* m-Hf0.5Zr0.5O2 (101) slab in vacuum (P21/c, 3 cation layers), alternately stacked hafnium and zirconium planes, uncoated: r2SCAN+rVV10 (remark: not checked against measurements; the film left that phase as it relaxed, and what it became depends on the search; the k-mesh can miss a band edge) IE (higher-E_vac face) 8.14 eV, E_vac − E_VBM at the surface with the lower E_vac 8.08 eV, electron affinity referenced to the higher of the slab's two vacuum levels 3.67 eV, electron affinity χ at the face with the lower vacuum level 3.61 eV, calculated bandgap (counting any surface states) 4.5 eV
* m-ZrO2 (-101) slab in vacuum (P21/c, 8 cation layers), 1 O per face in a 35 Å² surface unit cell, each replaced with 2 F: r2SCAN+rVV10 (remark: not checked against measurements; the k-mesh can miss a band edge) ionisation potential averaged over the two faces 8.62 eV, average electron affinity (EA) of the top and bottom surfaces 4.31 eV, calculated bandgap (counting any surface states) 4.3 eV
* m-HfO2 (010) slab in vacuum (P21/c, 6 cation layers), equilibrium in-plane lattice, per-area values based on the as-cut area, adsorbate-free: one-shot HSE06 on r2SCAN+rVV10 orbitals and geometries (remark: not checked against measurements; the k-mesh can miss a band edge) ionisation potential averaged over the two faces 9.16 eV, average electron affinity (EA) of the top and bottom surfaces 3.51 eV, calculated bandgap (counting any surface states) 5.7 eV
* unsupported (001) thin film of β-phase (C2/m) Ga2O3 with a thickness of 5 cation layers, 12.2 x 3.0 x 5.8 Å reference cell for hkl, uncovered surfaces: r2SCAN+rVV10 (remark: not checked against measurements; the k-mesh can miss a band edge) IE (higher-E_vac face) 7.10 eV, E_vac − E_VBM at the surface with the lower E_vac 6.95 eV, electron affinity referenced to the higher of the slab's two vacuum levels 5.48 eV, electron affinity χ at the face with the lower vacuum level 5.33 eV, calculated bandgap (counting any surface states) 1.6 eV